Computed values

According to Stillinger-Weber (force field), tetragonal Cd2ZnS2Se [#119] (+1% biaxial strain parallel to (001), zero out-of-plane strain) has an energy relative to the unstrained cell of 2.278 meV/atom and a mean in-plane stress, positive in tension of 1.496 GPa.